| Compound | Symmetry | System | measured | Theory | Remark | Result |
|---|---|---|---|---|---|---|
| ordered Rb$_{0.5}$Na$_{0.5}$MgP | P4mm | - | - | SG4 | - | formation energy -0.6 eV per atom |
| Co2Si | Fm-3m | +2% biaxial strain in the (001) plane | - | r²SCAN | - | net magnetic moment 0.4 μB per atom |
| Li$_{2}$Ba$_{2}$ZrS$_{5}$ | C2/m | ε$_{biax}$ = +0.5% in the (001) plane | - | GW (G₀W₀@r2SCAN) | - | calculated band gap 2.3 eV |
| ordered In$_{0.5}$Al$_{2.5}$P$_{2}$Bi | P3m1 | - | - | PET-MAD-S 1.6 (machine-learned potential) | - | volume 25 Å³ per atom |
| SrSnWO$_{6}$ | P312 | - | - | vdW-DF2 | - | bulk modulus 85 GPa |
| ordered Cs$_{0.5}$Rb$_{0.5}$AuTeSe$_{2}$ | C2 | +1% strain along [100], no Poisson relaxation | - | HISS | - | calculated smallest direct gap 2.291 eV |
| SrIn$_{2}$SnO$_{6}$ | R3 | - | - | r2SCAN+D3(BJ) | - | mean electronic relative permittivity 4.109; long-wavelength refractive index (mean over directions) 2.027; birefringence (extraordinary less ordinary index) -0.048 |
| wurtzite BeTe | - | under an applied pressure of 4 GPa | - | r²SCAN | - | change in volume -5.817 % |
| AuAg$_{2}$Sn | P3m1 | - | - | PBEsol | - | density of states within about 0.2 eV of the Fermi level 0.305 states/eV per atom; mean Fermi velocity 11.00 10⁵ m/s; elastic constant C11 122.4 GPa; elastic constant C12 91.66 GPa; elastic constant C13 78.75 GPa; elastic constant C33 142.8 GPa |
| InGaAlN$_{3}$ | P6$_{3}$mc | - | - | PBEsol | doubtful | mean electronic relative permittivity 6.351; mean lattice thermal conductivity at 300 K 69.06 W/(m K); lattice thermal conductivity across the c axis at 300 K 82.68 W/(m K); mean lattice thermal conductivity at 300 K with a single isotope of each element 70.92 W/(m K); long-wavelength refractive index (mean over directions) 2.520 |
| L12 Ni$_{3}$Sn | Pm$\bar{3}$m | - | Ni3Sn (MgCd3 type, P63/mmc): formation enthalpy -24.6 kcal/mol (298 K) | OFR2 | - | formation energy -0.2 eV per atom |
| Y$_{4}$In$_{2}$O | I4/mmm | - | - | PBEsol | without LO-TO splitting | highest zone-center phonon frequency 428 cm⁻¹ |
| YNaO2 | C2/m | - | - | RPA@r2SCAN | - | formation energy -3.1 eV per atom |
| TiIrRhPt | Pmmm | uniaxially strained by +1.5% along [100] | - | HSE06 | - | calculated band gap 0.0 eV |
| layered perovskite Sr$_{2}$VO$_{4}$ | - | ε$_{biax}$ = +2.4% in the (100) plane | - | AM05 | - | net magnetic moment 0.1 μB per atom |
| ordered Na$_{0.5}$Li$_{0.5}$Cl$_{0.5}$Br$_{0.5}$ | Pmm2 | - | - | PET-OMAD-S (machine-learned potential) | - | highest zone-centre vibration of the computed cell 324.5 cm⁻¹; energy of mixing from Li2ClBr and Na2ClBr in the P-4m2 structure 9.992 meV/atom |
| ZrPt$_{2}$SSe$_{5}$ | P3m1 | - | - | rVV10 | - | density of states within about 0.2 eV of the Fermi level 0.138 states/eV per atom |
| Ca$_{2}$AlAsO$_{6}$ | Fm$\bar{3}$m | - | - | r²SCAN | - | density 4.584 g/cm³; mean distance to the nearest neighbour 1.979 Å; lattice constant a 7.386 Å; mean distance from the Ca site to its 12 nearest neighbours 2.612 Å |
| ZrZnCuIn | F$\bar{4}$3m | - | - | HSE03 | - | bulk modulus 106 GPa |
| NiAu3Al8 | Pm-3m | - | - | EAM (force field) | - | volume 19 Å³ per atom |
| CaSnF$_{6}$ | P312 | under an applied pressure of 8 GPa | - | r²SCAN | - | lowest optical phonon at the zone centre (negative if imaginary) 55.01 cm⁻¹; mean electronic relative permittivity 2.191; long-wavelength refractive index (mean over directions) 1.480; birefringence (extraordinary less ordinary index) 0.024 |
| MnAl$_{2}$ | P4/mmm | - | - | PBEsol | - | density of states within about 0.4 eV of the Fermi level 0.644 states/eV per atom; spin polarisation near the Fermi level 1.66 %; highest zone-centre vibration of the computed cell 425.9 cm⁻¹; largest spin moment on one atom 1.347 μB |
| KNaCdTe$_{2}$ | I$\bar{4}$m2 | - | - | WC | - | formation energy -0.8 eV per atom |
| RuTi$_{2}$ | I4/mmm | - | - | PBEsol | without LO-TO splitting | highest zone-center phonon frequency 336 cm⁻¹ |
| Ba$_{2}$Mg$_{3}$Al | R$\bar{3}$m | - | - | HISS | - | density of states within about 0.2 eV of the Fermi level 0.728 states/eV per atom |
| SnGeSi$_{4}$ | I$\bar{4}$m2 | strained +2.4% in shear between [110] and [001] | - | HSE06 | - | calculated smallest direct gap 0.817 eV |
| Hg$_{3}$PI$_{3}$ | Pm | - | - | LDA | - | calculated band gap 0.6 eV |
| KNa$_{2}$Au$_{3}$Sb$_{2}$ | R$\bar{3}$m | - | - | PBEsol+D3 | - | formation energy -0.3 eV per atom |
| 3R-MoSe$_{2}$ | - | uniaxially strained by +1.5% along [1$\bar{1}$00] | - | rVV10 | - | volume 21 Å³ per atom |
| ordered Cd$_{0.5}$Zn$_{0.5}$S$_{0.75}$Se$_{0.25}$ | Cmm2 | uniaxially strained by +2.4% along [010] | - | r²SCAN | - | lattice constant a 7.985 Å; lattice constant b 8.226 Å; lattice constant c 5.674 Å; density 4.729 g/cm³; mean distance to the nearest neighbour 2.424 Å; shortest distance from Zn to its first shell of neighbours 2.365 Å |
| ScInZnSe3 | Cmcm | -1% biaxial strain in the (010) plane | - | r2SCANh | - | calculated band gap 1.9 eV |
| VFe | Pm$\bar{3}$m | - | - | MS-B86bl | doubtful | formation energy -0.2 eV per atom |